Simulation summary

ωB97M-V//ωB97X-D3(BJ) predicts that the gas-phase dissociative ionization e⁻ + SiMe2(SH) → SiMe2 + SH⁺ + 2 e⁻ (remark: not checked against measurements) has a thermochemical threshold energy at 0 K of 13.13 eV. r2SCAN-D4//ωB97X-D3(BJ) gives the gas-phase ion-pair formation e⁻ + GeH3(SMe) → GeH3⁺ + SMe⁻ + e⁻ (remark: not checked against measurements) a thermochemical threshold energy at 0 K of 9.47 eV. r2SCAN-D4//ωB97X-D3(BJ) predicts that the gas-phase ion-pair formation e⁻ + SiF2(NEtMe) → SiF(NEtMe)⁺ + F⁻ + e⁻ (remark: not checked against measurements) has a thermochemical threshold energy at 0 K of 9.94 eV. r2SCAN-D4//ωB97X-D3(BJ) predicts that the gas-phase ion-pair formation e⁻ + Al(nBu)Cl2 → AlCl2⁻ + nBu⁺ (rearranged) + e⁻ (remark: not checked against measurements) has a thermochemical threshold energy at 0 K of 8.14 eV. B2GP-PLYP-D3(BJ)//ωB97X-D3(BJ) gives the gas-phase dissociative ionization e⁻ + In(O)Me → InMe⁺ + O + 2 e⁻ (remark: not checked against measurements) a thermochemical threshold energy at 0 K of 10.77 eV. B2GP-PLYP-D3(BJ)//ωB97X-D3(BJ) gives the dipolar dissociation (DD) channel e⁻ + IrCl2(OH) → Cl⁻ + [IrCl(OH)]⁺ + e⁻ (gas phase) (remark: not checked against measurements; a ground state's spin is unsure) a thermochemical threshold energy at 0 K of 8.65 eV. r2SCAN-D4//ωB97X-D3(BJ) gives the gas-phase dissociative electron attachment e⁻ + Al(iBu) → Al⁻ + iBu (remark: not checked against measurements) a thermochemical threshold energy at 0 K of 1.95 eV. ωB97M-V//ωB97X-D3(BJ) predicts that the gas-phase ion-pair formation e⁻ + MoO2(OMe) → MoO(OMe)⁺ + O⁻ + e⁻ (remark: not checked against measurements; unsure, as CCSD(T) disagrees) has a thermochemical threshold energy at 0 K of 12.31 eV. ωB97M-V//ωB97X-D3(BJ) gives the loss of O⁻ from AlOI on gas-phase electron attachment to leave neutral AlI (remark: not checked against measurements) a thermochemical threshold energy at 0 K of 2.81 eV. r2SCAN-D4//ωB97X-D3(BJ) gives the H-loss channel forming HOCO⁻ in DEA to gaseous HCOOH (parent molecule: formic acid) (remark: not checked against measurements) a thermochemical threshold energy at 0 K of 2.79 eV. PBE0-D3(BJ)//ωB97X-D3(BJ) predicts that the gas-phase dissociative electron attachment e⁻ + APTES → CH3CH2OSi(OCH2CH3)CH2CH2CH2NH2 + OEt⁻ (parent molecule: (3-aminopropyl)triethoxysilane) (remark: not checked against measurements) has a thermochemical threshold energy at 0 K of 3.35 eV. B2GP-PLYP-D3(BJ)//ωB97X-D3(BJ) gives the dissociative (e,2e) reaction of gas-phase HfF(OH)3 leading to neutral Hf(OH)3 and the F⁺ ion (remark: not checked against measurements) a thermochemical threshold energy at 0 K of 24.29 eV.